Calculations on a vacuum-separated Hf₀.₅Zr₀.₅O₂ (112) slab containing 8 cation planes and constructed from the tetragonal structure (space group P42/nmc) (indexing cell: 3.6 × 3.6 × 5.2 Å, cation order: alternating Hf/Zr planes, NH₃ coverage: 1 per 37 Å² cell on each face) with r2SCAN+rVV10 (remark: not checked against measurements; it may have no barrier to the lower form; sensitive to the arrangement of H; only metastable) yield an average bond length in cation layer 7 from the surface with the higher vacuum level of 2.110 Å and an average bond length in cation layer 8 from the surface with the higher vacuum level of 2.091 Å.